DFT results

Compound & Space group & Method & Result \\
\hline
FrAg$_{2}$Br$_{3}$ & Cmcm, No. 63 & r²SCAN+rVV10 shifted to the HSE06 gap & refractive index n along [100] at λ = 589 nm 1.96; real part of the refractive index for E ∥ b at 589 nm 1.97; refractive index at 589 nm for light polarized along c 1.96 \\
Cd$_{2}$PaVO$_{6}$ & R3, No. 146 & r²SCAN shifted to the HSE06 gap & index of refraction at 589 nm for light polarized perpendicular to the c-axis 2.24; refractive index at 589 nm for light polarized along c 2.21 \\
Ca$_{4}$SbS$_{2}$ & Cmcm, No. 63 & r²SCAN+rVV10 shifted to the HSE06 gap & refractive index n along [100] at λ = 589 nm 2.51; real part of the refractive index for E ∥ b at 589 nm 2.35; refractive index at 589 nm for light polarized along c 2.47 \\
KMn(PO4)2 & P-1 & r²SCAN+U shifted to the HSE06 gap & refractive index n for 589 nm light polarised at 50° to the c axis 0.50; refractive index at 589 nm in a direction 42° from the a axis 1.86; refractive index n for 589 nm light polarised at 42° to the c axis 2.03 \\
LaAgO$_{2}$ & P6$_{3}$/mmc, No. 194 & r²SCAN shifted to the HSE06 gap & index of refraction at 589 nm for light polarized perpendicular to the c-axis 2.16; refractive index at 589 nm for light polarized along c 2.08 \\
BiSbS3 & C2/m & r²SCAN+rVV10 shifted to the HSE06 gap & refractive index at 589 nm in a direction 7° from the a axis 3.76; 589 nm index of refraction with vibration direction nearly normal to (001) 4.40; real part of the refractive index for E ∥ b at 589 nm 4.68 \\
Cs$_{3}$OF & P2$_{1}$/m, No. 11 & r²SCAN+rVV10 shifted to the HSE06 gap & 589 nm index of refraction with vibration direction nearly normal to (001) 1.82; real part of the refractive index for E ∥ b at 589 nm 1.89; refractive index at 589 nm in a direction 10° from the a axis 2.01 \\
C$_{11}$H$_{6}$Cl$_{2}$FN & P$\bar{1}$, No. 2 & r²SCAN+rVV10 shifted to the HSE06 gap & refractive index at 589 nm in a direction 10° from the a axis 1.61; 589 nm index of refraction with vibration direction nearly normal to (001) 1.96; refractive index at 589 nm in a direction 11° from the b axis 2.08 \\
Sr2AcCoO5 & I4/mcm & r²SCAN+U shifted to the HSE06 gap & index of refraction at 589 nm for light polarized perpendicular to the c-axis 2.06; refractive index at 589 nm for light polarized along c 2.07 \\
PbAl$_{2}$Si$_{2}$O$_{8}$ & C2/c, No. 15 & r²SCAN shifted to the HSE06 gap & refractive index at 589 nm in a direction 21° from the a axis 1.69; real part of the refractive index for E ∥ b at 589 nm 1.70; refractive index n for 589 nm light polarised at 10° to the c axis 1.71 \\
Na$_{3}$GdI$_{2}$Br$_{4}$ & C2, No. 5 & r²SCAN+rVV10 shifted to the HSE06 gap & refractive index n for 589 nm light polarised at 20° to the c axis 1.78; real part of the refractive index for E ∥ b at 589 nm 1.80; refractive index at 589 nm in a direction 42° from the a axis 1.80 \\
Rb$_{4}$HgBi$_{2}$ & R$\bar{3}$m, No. 166 & r²SCAN shifted to the HSE06 gap with spin–orbit coupling & index of refraction at 589 nm for light polarized perpendicular to the c-axis 2.48; refractive index at 589 nm for light polarized along c 4.36 \\